Calculated properties

formula  symmetry  method  remark  result
La₅TlSe₄  I4/m, No. 87  PET-OMat-S (machine-learned potential)  -  elastic stiffness coefficient c44 14.95 GPa; Voigt-Reuss-Hill Poisson ratio ν_VRH 0.296; longitudinal acoustic velocity (polycrystalline average) 3.737 km s⁻¹; isotropic aggregate VS 2.011 km s⁻¹; θD from elastic constants 215.3 K
Sc₂PtCu₂  I4/mmm, No. 139  PET-MAD-S 1.6 (machine-learned potential)  -  elastic stiffness coefficient c44 52.68 GPa; Voigt-Reuss-Hill Poisson ratio ν_VRH 0.324; longitudinal acoustic velocity (polycrystalline average) 4.505 km s⁻¹; isotropic aggregate VS 2.301 km s⁻¹; θD from elastic constants 304.8 K
Mg₂Ga₂O₂Se₃  P3̄m1, No. 164  rev-vdW-DF2  -  elastic stiffness coefficient c44 13.11 GPa; Voigt-Reuss-Hill Poisson ratio ν_VRH 0.301
PtRhNiAl₃  P4mm, No. 99  SevenNet-l3i5 (machine-learned potential)  -  elastic stiffness coefficient c44 63.74 GPa; Voigt-Reuss-Hill Poisson ratio ν_VRH 0.423; longitudinal acoustic velocity (polycrystalline average) 4.991 km s⁻¹; isotropic aggregate VS 1.821 km s⁻¹; θD from elastic constants 258.3 K
Y₂Mn₃FeSi₄  P4̄m2, No. 115  PET-OMat-S (machine-learned potential)  -  elastic stiffness coefficient c44 83.97 GPa; Voigt-Reuss-Hill Poisson ratio ν_VRH 0.265; longitudinal acoustic velocity (polycrystalline average) 6.360 km s⁻¹; isotropic aggregate VS 3.597 km s⁻¹; θD from elastic constants 477.8 K
AuCN  R3m, No. 160  rVV10  -  elastic stiffness coefficient c44 -1.60 GPa
Sn3GeSe4  R3m  PET-MAD-S 1.6 (machine-learned potential)  -  elastic stiffness coefficient c44 15.06 GPa; Voigt-Reuss-Hill Poisson ratio ν_VRH 0.214; longitudinal acoustic velocity (polycrystalline average) 2.198 km s⁻¹; isotropic aggregate VS 1.325 km s⁻¹; θD from elastic constants 143.1 K
SrAg₃Ga  I4mm, No. 107  MACE-MPA-0 (machine-learned potential)  doubtful: it relaxed to a cell whose proportions differ from the given one's by over 8%  elastic stiffness coefficient c44 14.47 GPa; Voigt-Reuss-Hill Poisson ratio ν_VRH 0.391; longitudinal acoustic velocity (polycrystalline average) 2.959 km s⁻¹; isotropic aggregate VS 1.251 km s⁻¹; θD from elastic constants 146.9 K